Calculated properties

B5AlN4P2 (R3); r²SCAN0; onset energy of strong light absorption (abs. coeff. 10/μm) 5.070 eV; reflectance at 589 nm 17.79 %; refractive index at a wavelength of 589 nm 2.459; imaginary refractive index (589 nm) 0.000; refractive index at a wavelength of 193 nm 3.079; imaginary refractive index (193 nm) 0.961
Ca2SnZnO4 (P2/m), under 16 GPa pressure; PBEsol; onset energy of strong light absorption (abs. coeff. 10/μm) 1.714 eV; reflectance at 589 nm 24.07 %; refractive index at a wavelength of 589 nm 2.548; imaginary refractive index (589 nm) 0.913; refractive index at a wavelength of 193 nm 2.109; imaginary refractive index (193 nm) 1.381
CdGeZn2O4 (P2/m), same cell size and shape as CdSnZn2O4; PBEsol; onset energy of strong light absorption (abs. coeff. 10/μm) 2.213 eV; reflectance at 589 nm 27.72 %; refractive index at a wavelength of 589 nm 3.171; imaginary refractive index (589 nm) 0.390; refractive index at a wavelength of 193 nm 1.909; imaginary refractive index (193 nm) 1.237
Sc3AlO6 (R3); r2SCAN; onset energy of strong light absorption (abs. coeff. 10/μm) 5.086 eV; reflectance at 589 nm 12.32 %; refractive index at a wavelength of 589 nm 2.082; imaginary refractive index (589 nm) 0.000; refractive index at a wavelength of 193 nm 2.507; imaginary refractive index (193 nm) 0.976